r²SCAN+rVV10 run on antipolar orthorhombic (Pbca) HfO2 with Sr on 3.12% of the cation sites and Ta on 6.25% of the cation sites, stress-free, one quasi-random Hf29Ta2SrO64 cell finished: effective coordination number around Ta = 6.7, mean bond distance of Ta to its bonded neighbours = 2.049 Å, effective coordination number around Hf = 6.8, mean bond distance of Hf to its bonded neighbours = 2.134 Å, effective coordination number around Sr = 6.9, mean bond distance of Sr to its bonded neighbours = 2.379 Å
r²SCAN+rVV10 run on Hf₀.₅Zr₀.₅O₂ in the antipolar Pbca structure, dual-substituted on the cation sublattice with 6.25% Al and 6.25% Ta, epitaxially strained to the (001) plane of the polar phase at 0% biaxial strain, in its own lowest-energy orientation, single Hf₁₄Zr₁₄Al₂Ta₂O₆₄ SQS finished: effective coordination number around Ta = 6.7, mean bond distance of Ta to its bonded neighbours = 2.046 Å, effective coordination number around O = 3.4, mean bond distance of O to its bonded neighbours = 2.119 Å
r²SCAN+rVV10 run on Hf₀.₅Zr₀.₅O₂ in the antipolar Pbca structure, dual-substituted on the cation sublattice with 6.25% La and 6.25% Ta, epitaxially strained to the (001) plane of the polar phase at +2% biaxial strain, in its own lowest-energy orientation, single Hf₁₄Zr₁₄La₂Ta₂O₆₄ SQS finished: effective coordination number around Ta = 6.7, mean bond distance of Ta to its bonded neighbours = 2.063 Å, effective coordination number around O = 3.3, mean bond distance of O to its bonded neighbours = 2.153 Å
r²SCAN+rVV10 run on m-phase HfO₂ (P21/c) containing strontium at 6.25% and tantalum at 12.5% of all cations, fully relaxed Hf₂₆Ta₄Sr₂O₆₄ supercell, one special quasi-random structure finished: effective coordination number around Ta = 6.4, mean bond distance of Ta to its bonded neighbours = 2.034 Å, effective coordination number around Hf = 6.7, mean bond distance of Hf to its bonded neighbours = 2.126 Å, effective coordination number around Sr = 6.8, mean bond distance of Sr to its bonded neighbours = 2.373 Å